Computed values

We ran PBEsol (partly with r2SCAN force constants) + T-matrix and Boltzmann transport on Pt(In) in indium gallium zinc oxide (ZnInGaO4) in R3m (ordered model, charge +1, no free-carrier scattering, 1e20 defects/cm³) (remark: the same calculation in r2SCAN missed its lab check on dopants that give free carriers; the defect's scattering is probably a little low; the real, disordered material conducts heat much less well) and found that its average phonon-defect scattering rate at 0.5 THz is 0.020 ns⁻¹, its average phonon-defect scattering rate at 1 THz is 0.29 ns⁻¹ and its average phonon-defect scattering rate at 1.5 THz is 1.4 ns⁻¹.